First-principles data

MgTaCo2 [P4/mmm] | HSE06 hybrid DFT (remark: doubtful; without LO-TO splitting) | highest zone-center phonon: 270 cm⁻¹